Simulation summary

## AlB4Sb5 (Cm), selenium at the antimony position (site 2 of 5), site fraction 1/15
PET-OMAD-S (machine-learned potential) results
substitution energy E_sub: 0.69 eV

## NbMoN2 (P3m1), Ta substituting for Nb (site 2 of 2), 1 in 8
r2SCAN results
substitution energy E_sub: 0.18 eV

## YBi2O4Br (P4/mmm), iodine at the bromine position, site fraction 1/4
PBE results
remark: doubtful: it includes the strain energy of another functional's geometry
substitution energy E_sub: 0.56 eV

## Sn3GeSe8 (P-3m1), V substituting for Sn (site 1 of 2), 1 in 9
PET-OMat-S+D3(BJ) (machine-learned potential) results
substitution energy E_sub: -0.47 eV

## D0c Pt3Al, germanium at the aluminum position, site fraction 1/8
r2SCAN results
remark: doubtful: it includes the strain energy of another functional's geometry
substitution energy E_sub: 1.64 eV

## nickel cobalt sulfide (I41/amd), germanium at the cobalt position, site fraction 1/8
PET-OMat-S (machine-learned potential) results
substitution energy E_sub: 0.55 eV

## Al4PAs2Sb (Pmm2), silicon at the phosphorus position, site fraction 1/4
MACE-MPA-0 (machine-learned potential) results
substitution energy E_sub: 1.77 eV

## BiSb3Se6, cadmium at the antimony position (site 1 of 3) in a sheet, site fraction 1/6
r2SCAN results
remark: doubtful
substitution energy E_sub: -0.34 eV

## CdHgS2 (R3m), Al substituting for Cd, 1 in 7
LDA results
substitution energy E_sub: -0.72 eV

## In5GaN4As2 (P31m), silicon at the arsenic position, site fraction 1/6
PBEsol results
substitution energy E_sub: 1.53 eV

## HfWN2 (P-6m2), Mo substituting for W, 1 in 9
PET-OMat-S (machine-learned potential) results
substitution energy E_sub: -0.19 eV

## CdH2O2, N substituting for O in a sheet, 1 in 14
r2SCAN results
substitution energy E_sub: 4.77 eV

## Ti2Ru2IrRhAl2 (I4mm), nickel at the iridium position, site fraction 1/4
r2SCAN+rVV10 results
remark: doubtful: it includes the strain energy of another functional's geometry
substitution energy E_sub: 1.31 eV

## Zn2GaAl3O8 (R-3m), magnesium at the zinc position, site fraction 1/4
SevenNet-l3i5 (machine-learned potential) results
substitution energy E_sub: -2.47 eV

## Cd4S3Se (Pmm2), manganese at the cadmium position (next to 4 S), site fraction 1/16
PET-OMat-S (machine-learned potential) results
substitution energy E_sub: 0.19 eV

## Ge2SiN4 (Pm), indium at the germanium position (site 3 of 4), site fraction 1/12
PBEsol+D3 results
remark: doubtful: it includes the strain energy of another functional's geometry
substitution energy E_sub: 2.60 eV

## Al4Se3S (P3m1), cadmium at the aluminum position (site 2 of 4), site fraction 1/16
PBE+D3 results
remark: doubtful: it includes the strain energy of another functional's geometry
substitution energy E_sub: 1.18 eV

## MgZnO2 (P3m1), indium at the zinc position (site 1 of 2), site fraction 1/8
PET-OMat-S (machine-learned potential) results
substitution energy E_sub: 1.14 eV

## InGaSeTe (P3m1), Sb substituting for Te (next to 3 Ga), 1 in 8
MACE-MPA-0+D3(BJ) (machine-learned potential) results
substitution energy E_sub: 0.97 eV

## MoWS3Se (P3m1), As substituting for Se (next to 3 Mo), 1 in 6
PBE+D3(BJ) results
substitution energy E_sub: 1.50 eV

## Ta3NbC4 (Cmmm), phosphorus at the carbon position (next to 1 Nb and 5 Ta), site fraction 1/16
rSCAN results
remark: doubtful: it includes the strain energy of another functional's geometry
substitution energy E_sub: 1.85 eV

## PdZnP4 (Pc), Au substituting for Pd, 1 in 4
LDA results
remark: doubtful: it includes the strain energy of another functional's geometry
substitution energy E_sub: 1.44 eV

## Sc3AlN4 (I4/mmm), lead at the aluminum position, site fraction 1/4
PET-MAD-S 1.6 (machine-learned potential) results
substitution energy E_sub: 4.82 eV

## Ta2NbN3 (Amm2), oxygen at the nitrogen position (next to 4 Nb and 2 Ta), site fraction 1/15
PBE results
remark: doubtful: it includes the strain energy of another functional's geometry
substitution energy E_sub: -0.62 eV